Simulation summary

Q: What does transition-state theory on HSE06-D3(BJ)//r²SCAN+rVV10 give for the reaction [C2H3O2]* + TiCl4 → Cl* + [C2H3O2]TiCl3 at a full inhibitor layer of acetic acid (bound by AcOH + OH* → C2H3O2* + H2O; 3.4 per nm²), less one molecule per cell, on amorphous SiO₂ surface bearing 4.1 OH groups per nm² (in-plane cell area 1.45 nm², pressure of the gas 10 Pa) (remark: not checked against measurements; an unconfirmed saddle; one patch of a glass that a learned potential made; the slab has a lower form; with estimated vibrations)?
A: The log10(net TOF / s⁻¹) at 150 °C, without competing reactions is -7.5, the log10(net TOF / s⁻¹) at 250 °C, without competing reactions is -6.0 and the log10(net TOF / s⁻¹) at 350 °C, without competing reactions is -5.0.